{"formula": "a-InGaZnO4 at a low density of 5.24 g/cm³", "case": "O atom (bonded to 3 In and 1 Zn; 3.16 Å from the defect) at an O vacancy holding two H (charge 0; as two H on metals; the missing O was bonded to 1 In, 1 Ga and 1 Zn; nearest metals Ga at 1.7 Å, Zn at 1.8 Å, In at 2.7 Å, Zn at 2.8 Å and In at 3.5 Å)", "xc": "DFT-r2SCAN", "remark": "such values missed their lab check; a learned potential made the glass", "C_Q (e²qQ/h) of ¹⁷O [MHz]": 3.12, "quadrupole asymmetry parameter η": 0.67}